{"formula": "monoclinic AgPtBa2", "sg": "P2_1/m, #11", "case": "(001)-oriented surface", "xc": "r2SCAN", "vacuum work function [eV]": 2.02}
{"formula": "cubic TcTa", "sg": "Pm-3m, #221", "case": "(100)-oriented surface", "xc": "PBE", "vacuum work function [eV]": 3.24}
{"formula": "tetragonal Sc5CO4", "sg": "I4/m, #87", "case": "(310)-oriented surface", "xc": "r2SCAN", "vacuum work function [eV]": 2.22}
{"formula": "B33 PtHf", "case": "(010)-oriented surface", "xc": "PBE", "vacuum work function [eV]": 4.01}
{"formula": "Ba2Rh5B4", "sg": "Fddd", "case": "(115) surface", "xc": "r2SCAN", "vacuum work function [eV]": 2.52}
{"formula": "L12 Pt3Sn", "sg": "Pm-3m", "case": "(110) surface", "xc": "r2SCAN", "vacuum work function [eV]": 4.92}
{"formula": "cubic BeHf", "sg": "Pm-3m, #221", "case": "(111)-oriented surface", "xc": "r2SCAN+rVV10", "vacuum work function [eV]": 4.04}
{"formula": "hexagonal PtBaLi", "sg": "P6_3/mmc, #194", "case": "(10-12)-oriented surface", "xc": "PBE", "vacuum work function [eV]": 2.82}